DFT results

crystal & symmetry & case & observed & functional & remark & result \\
\hline
AgVO₃·H₂O & Pnma & vacancy on the hydrogen sublattice, growth conditions most conducive to defect formation & - & r²SCAN+rVV10 with HSE06 band edges & further charges may be stable & E_form (E_F at midgap) 1.16 eV \\
HgCuSCl(010) surface & Pmma & outermost layer HgS, subsurface CuCl and, on the other side, outermost layer CuCl, subsurface HgS & - & r²SCAN+rVV10 & - & avg. surface energy γ_s 0.35 J/m2; average isotropic surface stress (positive = tensile) 0.3 N/m \\
Zr₃Ba₄O₁₀ & I4/mmm & vacancy on the zirconium sublattice, 4e site (0, 0, 0.14) & - & r²SCAN with HSE06 band edges & further charges may be stable & 300 K emission peak width (FWHM) for capture of a CBM electron by the -3 charge state 0.53 eV \\
RuScP(10-10) surface & P-62m & outermost layer Sc, subsurface P & - & r²SCAN & - & E_surf 2.1 J/m2 \\
CrPS₄ & C2/m & - & CrPS4 (C2): density = 2.88 g/cm³ (directly measured density) & r²SCAN+rVV10 & - & distance to the convex hull 100 meV atom⁻¹; cohesive energy E_c 3.79 eV atom⁻¹; volumetric mass density 3.21 g/cm³ \\
Li₂PtI₆O₁₈ & P3 & vacancy on the oxygen sublattice, crystallographic site 3d, (x, y, z) = (0.22, 0.12, 0.22) & - & r²SCAN with HSE06 band edges & further charges may be stable & transition level ε(2+/+) measured from the VBM 1.40 eV; transition level ε(2+/+) measured down from the CBM 2.14 eV; transition level ε(+/0) measured from the VBM 1.42 eV; transition level ε(+/0) measured down from the CBM 2.11 eV \\
tetragonal Mo₅Si₃ & I4/mcm & dilute substitutional boron on the silicon site & - & r²SCAN & - & enthalpy of dissolution per solute atom at saturation 0.73 eV; misfit volume ΔV -6.3 Å³ per solute atom \\
GaCrB₂O₆(01-12) surface & R-3 & outermost layer a half layer of B₂O₂, subsurface 2 O & - & r²SCAN+U & - & energy of filled surface states above the top of the valence band 0.82 eV; energy of the lowest unoccupied surface state below the CBM 0.10 eV; mean of the two principal surface stresses (tension positive) 2.0 N/m \\
ordered Mg₀.₅Cd₀.₅Se & P3m1 & vacancy on the magnesium sublattice & - & r²SCAN+rVV10 with HSE06 band edges & - & transition level ε(-/2-) measured from the VBM 1.33 eV; transition level ε(-/2-) measured down from the CBM 1.03 eV \\
Al4CO4 & Cmc21 & Mg on Al's site, site 4a at 0 0.06 0 & - & r²SCAN with HSE06 band edges & further charges may be stable & number of unpaired electrons per defect of charge 0 1; number of unpaired electrons per defect of charge -1 0.00 \\
rutile TiO₂ & P4₂/mnm & oxygen-vacancy-assisted migration of oxygen-site sulfur, 2+ charge state & - & HSE06 & - & migration energy in the (0 0 1) plane 1.61 eV; energy of the highest saddle point for an impurity jump 0.30 eV \\
sapphire (Al₂O₃) & - & substitutional carbon on the aluminum site neighboring a hydrogen interstitial defect & - & HSE06 & - & metastable transition level ε(+/0) measured from the VBM 2.32 eV; metastable transition level ε(+/0) measured down from the CBM 5.79 eV; metastable transition level ε(0/-) measured from the VBM 5.68 eV; metastable transition level ε(0/-) measured down from the CBM 2.42 eV \\
ordered In₀.₅Ga₀.₅N & Pmc2₁ & - & - & r²SCAN & - & volume 13 A^3/atom \\
AgIn₀.₅Rh₀.₅O₂ & R-3m & chemically disordered alloy & - & HSE06 & - & calculated band-gap energy 2.0 eV \\
Ba2CaRuO6 & Fm-3m & (111) surface, ending in half a plane of Ca over Ba & - & r²SCAN & - & mean of the two principal surface stresses (tension positive) 0.7 N/m \\
Pd₂Ti & I4/mmm & neutral vacancy on the palladium sublattice, at the Pd-rich extreme & - & r²SCAN & - & unrelaxed defect formation energy 1.94 eV; change in total magnetization 0.0 Bohr magnetons \\